First-principles data

NH₃-assisted H₂O₂ oxidation of the Si-Si bond of the Si model cluster SiH₂F-SiH₃ in aqueous solution, 3 additional explicit water molecules, 1 M preassociated etchant, stepwise oxidation by PBE0-D3(BJ)/SMD//B3LYP-D4 (remark: this method missed its lab check; the change with temperature is unreliable) → decadic logarithm of the Eyring–Polanyi rate per bond in s⁻¹ at 80 °C with the pre-formed etchant complex at 1 mol dm⁻³ 7.9
aqueous SiH₂(GeH₃)-GeH₃ + F⁻ reaction (Si–Ge cleavage, SiGe cluster model), associative attack at 1 molar etchant, with 6 more water molecules included explicitly by ωB97M-V/C-PCM//B3LYP-D4 (remark: this method missed its lab check; the change with temperature is unreliable; ωB97M-V's barriers for Ge and SiGe are far above those from measured etch rates) → lg(k/s⁻¹) per bond from Eyring theory at 80 °C and c(etchant) = 1 mol/L 1.7
Ga–Sb oxidation by H₂O₂(aq) in GaSb modeled as the Ga(OH)₂(H₂O)-SbH₂ cluster, 3 more waters included explicitly, 1 mol dm⁻³ etchant, oxidation proceeds stepwise by PBE0-D3(BJ)/SMD//B3LYP-D4 (remark: this method missed its lab check; B3LYP-D4 and ωB97M-V disagree, so the saddle may be misplaced; the metal has fewer neighbors than in many solids, so may react far more easily than its film; the metal may hold too few waters; ωB97M-V's barriers on metals are below measured ones) → lg(k/s⁻¹) per bond from Eyring theory at 25 °C and c(etchant) = 1 mol/L -3.4
cleavage of the Ge–F bond in Ge(OH)₃-F by aqueous HF, associative attack at 1 molar etchant, with 3 more water molecules included explicitly by PBE0-D3(BJ)/SMD//B3LYP-D4 (remark: this method missed its lab check; the change with temperature is unreliable) → lg(k/s⁻¹) per bond from Eyring theory at 80 °C and c(etchant) = 1 mol/L 7.4
the aqueous cleavage of the Ge-O bond of Ge(OH)3-OSiH3 (a cluster model of SiGe's oxide) by H3PO4, no further explicit waters, etchant at 1 mol/L, associative path by LC-ωPBE-D3(BJ)/SMD//B3LYP-D4 (remark: this method missed its lab check; the change with temperature is unreliable) → lg(k/s⁻¹) per bond from Eyring theory at 80 °C and c(etchant) = 1 mol/L 4.5, lg(k/s⁻¹) per bond from Eyring theory at 160 °C and c(etchant) = 1 mol/L 4.2
H₂O₂-driven Ga–As bond oxidation involving H₃O⁺ in aqueous medium for a cluster mimicking GaAs (Ga(OH)₂(H₂O)-AsH₂), 3 additional explicit water molecules, 1 M preassociated etchant, stepwise oxidation by r2SCAN-D4/SMD//B3LYP-D4 (remark: this method missed its lab check; the metal has fewer neighbors than in many solids, so may react far more easily than its film; the metal may hold too few waters; ωB97M-V's barriers on metals are below measured ones) → decadic logarithm of the Eyring–Polanyi rate per bond in s⁻¹ at 25 °C with the pre-formed etchant complex at 1 mol dm⁻³ 2.6
aqueous-phase Si–N bond breaking by NH₃ in silicon nitride modeled by the Si(NH₂)₂(OH)-NHSiH₃ cluster, associative attack at 1 molar etchant, with 3 more water molecules included explicitly by r2SCAN-D4/SMD//B3LYP-D4 (remark: this method missed its lab check; another of the molecules may react from a side branch more easily; ωB97M-V's Si-N barriers are far below those from measured etch rates) → lg(k/s⁻¹) per bond from Eyring theory at 25 °C and c(etchant) = 1 mol/L -0.8
aqueous oxidation of the Si-H bond of Si(OH)₃-H by H₂O₂ with F⁻, 3 additional explicit water molecules, 1 M preassociated etchant, stepwise oxidation by PBE0-D3(BJ)/SMD//B3LYP-D4 (remark: this method missed its lab check; the change with temperature is unreliable) → decadic logarithm of the Eyring–Polanyi rate per bond in s⁻¹ at 80 °C with the pre-formed etchant complex at 1 mol dm⁻³ -0.8
aqueous cleavage of the Ti-N bond of Ti(OOH)(OH)2-NHTi(OH)3 (a cluster model of titanium nitride in peroxide) by HF2⁻, 1 M etchant, 3 more waters treated explicitly, bond from the metal to the incoming group forms first by PBE0-D3(BJ)/SMD//B3LYP-D4 (remark: this method missed its lab check; the change with temperature is unreliable; a structure keeps a stray imaginary mode; rough, as its top isn't a saddle; the metal has fewer neighbors than in many solids, so may react far more easily than its film; the metal may hold too few waters; ωB97M-V's barriers on metals are below measured ones; forms with a further bridge, which can be much lower, were left out) → lg(k/s⁻¹) per bond from Eyring theory at 80 °C and c(etchant) = 1 mol/L 8.6
Si–Ge bond oxidation in SiH₂(GeH₃)-GeH₃ (SiGe model cluster) by aqueous HO₂⁻, 6 more waters included explicitly, 1 mol dm⁻³ etchant, oxidation proceeds stepwise by r2SCAN-D4/SMD//B3LYP-D4 (remark: this method missed its lab check; the change with temperature is unreliable; ωB97M-V's barriers for Ge and SiGe are far above those from measured etch rates) → lg(k/s⁻¹) per bond from Eyring theory at 80 °C and c(etchant) = 1 mol/L 5.3
cleavage of the Zr–O bond by H₂O₂ (O–O bond retained) in water for the Zr(OH)F₂-OZr(OH)₃ cluster model of ZrO₂, 1 M etchant, 3 more waters treated explicitly, bond from the metal to the incoming group forms first by PBE0-D3(BJ)/SMD//B3LYP-D4 (remark: this method missed its lab check; the change with temperature is unreliable; the metal has fewer neighbors than in many solids, so may react far more easily than its film; the metal may hold too few waters; ωB97M-V's barriers on metals are below measured ones; forms with a further bridge, which can be much lower, were left out) → lg(k/s⁻¹) per bond from Eyring theory at 80 °C and c(etchant) = 1 mol/L 3.9
aqueous-phase scission of the germanium–silicon bond in Ge(SiH₃)(OH)₂-SiH₃ (a molecular model for SiGe) by HF, without additional explicit water molecules, etchant 1 mol L⁻¹, direct path (no adduct) by DLPNO-CCSD(T)/CBS//B3LYP-D4 plus ωB97M-V/SMD solvation (remark: this method missed its lab check; the change with temperature is unreliable; ωB97M-V's barriers for Ge and SiGe are far above those from measured etch rates) → lg(k/s⁻¹) per bond from Eyring theory at 80 °C and c(etchant) = 1 mol/L -16.3
the aqueous cleavage of the Y-O bond of YCl2(H2O)-OY(OH)2(H2O) (a cluster model of Y2O3) by OH⁻, 3 further explicit waters, etchant at 1 mol/L, hydrolysis by ωB97M-V/C-PCM//B3LYP-D4 (remark: this method missed its lab check; the change with temperature is unreliable; the metal has fewer neighbors than in many solids, so may react far more easily than its film; the metal may hold too few waters; ωB97M-V's barriers on metals are below measured ones; forms with a further bridge, which can be much lower, were left out) → lg(k/s⁻¹) per bond from Eyring theory at 80 °C and c(etchant) = 1 mol/L 5.3
the aqueous cleavage of the Si-Si bond of SiH(SiH3)(OH)-SiH3 (a cluster model of silicon) by OH⁻ with N(CH3)4⁺, 3 further explicit waters, etchant at 1 mol/L, its parts already together, associative path by ωB97M-V/C-PCM//B3LYP-D4 (remark: this method missed its lab check; the change with temperature is unreliable) → decadic logarithm of the Eyring–Polanyi rate per bond in s⁻¹ at 80 °C with the pre-formed etchant complex at 1 mol dm⁻³ 4.7
cleavage of the Si–O bond in Si(OH)₃-OH by OH⁻ in aqueous solution, 1 extra explicit H2O, 1 M etchant, associative mechanism by DLPNO-CCSD(T)/CBS//B3LYP-D4 plus ωB97M-V/SMD solvation (remark: this method missed its lab check; the change with temperature is unreliable; with so few waters the barrier may be far off) → lg(k/s⁻¹) per bond from Eyring theory at 80 °C and c(etchant) = 1 mol/L 5.1
aqueous-phase reaction of F⁻ with SiH₂(OSiH₃)–OSiH₃ (HSQ cluster model) that breaks the Si–O bond, associative attack at 1 molar etchant, with 3 more water molecules included explicitly by r2SCAN-D4/SMD//B3LYP-D4 (remark: this method missed its lab check; the change with temperature is unreliable; rough, as its top isn't a saddle) → lg(k/s⁻¹) per bond from Eyring theory at 80 °C and c(etchant) = 1 mol/L 2.3
wet-etch cleavage of the Ge–O bond of Ge(GeH₃)₃–OGeH₃ (Ge native-oxide cluster model) by HF(aq), associative attack at 1 molar etchant, with 3 more water molecules included explicitly by ωB97M-V/C-PCM//B3LYP-D4 (remark: this method missed its lab check; the change with temperature is unreliable; rough, as its top isn't a saddle) → lg(k/s⁻¹) per bond from Eyring theory at 80 °C and c(etchant) = 1 mol/L -4.4
aqueous Hf(OH)₃-OHf(OH)₃ + F⁻ reaction (Hf–O cleavage, HfO₂ cluster model), 1 M etchant, 2 more waters treated explicitly, bond from the metal to the incoming group forms first by LC-ωPBE-D3(BJ)/SMD//B3LYP-D4 (remark: this method missed its lab check; the change with temperature is unreliable; the metal has fewer neighbors than in many solids, so may react far more easily than its film; the metal may hold too few waters; ωB97M-V's barriers on metals are below measured ones; forms with a further bridge, which can be much lower, were left out) → lg(k/s⁻¹) per bond from Eyring theory at 80 °C and c(etchant) = 1 mol/L 4.5
the aqueous cleavage of the Ga-O bond of Ga(OH)2(H2O)-OSi(OH)3 (a cluster model of a silicate of Ga) by HF2⁻, 3 further explicit waters, etchant at 1 mol/L, a path on which the metal first binds the new group by ωB97M-V/SMD//B3LYP-D4 (remark: this method missed its lab check; the change with temperature is unreliable; the metal has fewer neighbors than in many solids, so may react far more easily than its film; the metal may hold too few waters; ωB97M-V's barriers on metals are below measured ones; forms with a further bridge, which can be much lower, were left out) → lg(k/s⁻¹) per bond from Eyring theory at 80 °C and c(etchant) = 1 mol/L 7.8
the aqueous oxidation of the Si-Si bond of SiH2F-SiH3 (a cluster model of silicon) by peracetic acid with HF, 3 further explicit waters, etchant at 1 mol/L, its parts already together, multistep oxidation by LC-ωPBE-D3(BJ)/SMD//B3LYP-D4 (remark: this method missed its lab check; the change with temperature is unreliable) → decadic logarithm of the Eyring–Polanyi rate per bond in s⁻¹ at 80 °C with the pre-formed etchant complex at 1 mol dm⁻³ -2.3
H₃PO₄-assisted hydrolysis of the Si–O bond in Si(OH)₃-OGa(OH)₂(H₂O) (gallium silicate cluster model) in aqueous solution, associative attack at 1 molar etchant, with 3 more water molecules included explicitly by LC-ωPBE-D3(BJ)/SMD//B3LYP-D4 (remark: this method missed its lab check; B3LYP-D4 and ωB97M-V disagree, so the saddle may be misplaced; the metal has fewer neighbors than in many solids, so may react far more easily than its film; the metal may hold too few waters; forms with a further bridge, which can be much lower, were left out) → lg(k/s⁻¹) per bond from Eyring theory at 25 °C and c(etchant) = 1 mol/L 0.1
cleavage of Si-O in Si(CF₃)(OH)₂-OSiH₃ by H₃PO₄ in water, Si(CF₃)(OH)₂-OSiH₃ being a cluster model of either a low-k film or a silane monolayer, associative attack at 1 molar etchant, with 3 more water molecules included explicitly by LC-ωPBE-D3(BJ)/SMD//B3LYP-D4 (remark: this method missed its lab check; the change with temperature is unreliable) → lg(k/s⁻¹) per bond from Eyring theory at 80 °C and c(etchant) = 1 mol/L 3.4, lg(k/s⁻¹) per bond from Eyring theory at 160 °C and c(etchant) = 1 mol/L 3.0
cleavage of the Si–O bond in the Zr silicate model cluster SiF₃-OZr(OH)₃ by aqueous OH⁻, associative attack at 1 molar etchant, with 3 more water molecules included explicitly by PBE0-D3(BJ)/SMD//B3LYP-D4 (remark: this method missed its lab check; the change with temperature is unreliable; the metal has fewer neighbors than in many solids, so may react far more easily than its film; the metal may hold too few waters; forms with a further bridge, which can be much lower, were left out) → lg(k/s⁻¹) per bond from Eyring theory at 80 °C and c(etchant) = 1 mol/L 5.9
rupture of the Si–N linkage of Si(NHSiH₃)₂(NH₂)-NHSiH₃, a molecular model of silicon nitride, by HF together with HCl in aqueous medium, associative reaction path, 1 M etchant as a preformed complex, 3 added explicit waters by PBE0-D3(BJ)/SMD//B3LYP-D4 (remark: this method missed its lab check; the change with temperature is unreliable; ωB97M-V's Si-N barriers are far below those from measured etch rates) → decadic logarithm of the Eyring–Polanyi rate per bond in s⁻¹ at 80 °C with the pre-formed etchant complex at 1 mol dm⁻³ 8.0